Simulation summary

free pair of neutral hydrogen and niobium atoms, lowest electronic state identified by scalar-relativistic r2SCAN -> highest occupied orbital energy (1.2 Å apart) -4.12 eV, highest occupied orbital energy (1.3 Å apart) -4.15 eV, highest occupied orbital energy (1.4 Å apart) -4.20 eV
an isolated pair of neutral Ar and Os atoms, lowest electronic state found by scalar-relativistic r2SCAN -> highest occupied orbital energy (2.2 Å apart) -4.54 eV, highest occupied orbital energy (2.4 Å apart) -4.48 eV, highest occupied orbital energy (2.6 Å apart) -4.52 eV, highest occupied orbital energy (2.8 Å apart) -4.61 eV, highest occupied orbital energy (3 Å apart) -4.72 eV, highest occupied orbital energy (3.25 Å apart) -4.83 eV
an isolated pair of neutral Mn and Bi atoms, lowest electronic state found by scalar-relativistic r2SCAN -> highest occupied orbital energy (1.4 Å apart) -5.20 eV, highest occupied orbital energy (1.5 Å apart) -4.90 eV, highest occupied orbital energy (1.6 Å apart) -4.71 eV, highest occupied orbital energy (1.8 Å apart) -4.39 eV, highest occupied orbital energy (2 Å apart) -4.26 eV, highest occupied orbital energy (2.2 Å apart) -4.17 eV
a free neutral Hf atom, lowest spin-unrestricted state found by scalar-relativistic r2SCAN -> highest occupied orbital energy -3.78 eV
an isolated pair of neutral Mg and Os atoms, lowest electronic state found by scalar-relativistic r2SCAN -> highest occupied orbital energy (2 Å apart) -3.98 eV, highest occupied orbital energy (2.2 Å apart) -4.11 eV, highest occupied orbital energy (2.4 Å apart) -4.27 eV
free pair of neutral hydrogen and sulfur atoms, lowest electronic state identified by scalar-relativistic r2SCAN -> highest occupied orbital energy (0.6 Å apart) -6.82 eV, highest occupied orbital energy (0.7 Å apart) -6.72 eV, highest occupied orbital energy (0.8 Å apart) -6.66 eV, highest occupied orbital energy (0.9 Å apart) -6.61 eV, highest occupied orbital energy (1 Å apart) -6.57 eV, highest occupied orbital energy (1.1 Å apart) -6.53 eV
an isolated pair of neutral S and Sc atoms, lowest electronic state found by scalar-relativistic r2SCAN -> highest occupied orbital energy (1 Å apart) -2.67 eV, highest occupied orbital energy (1.1 Å apart) -2.95 eV, highest occupied orbital energy (1.2 Å apart) -2.95 eV, highest occupied orbital energy (1.3 Å apart) -3.40 eV, highest occupied orbital energy (1.4 Å apart) -3.59 eV, highest occupied orbital energy (1.5 Å apart) -3.65 eV
isolated neutral Cl–Cl atom pair, lowest electronic state identified by scalar-relativistic r2SCAN -> highest occupied orbital energy (0.45 Å apart) -6.96 eV, highest occupied orbital energy (0.5 Å apart) -5.79 eV, highest occupied orbital energy (0.6 Å apart) -3.53 eV, highest occupied orbital energy (0.7 Å apart) -3.86 eV, highest occupied orbital energy (0.8 Å apart) -3.12 eV, highest occupied orbital energy (0.9 Å apart) -3.86 eV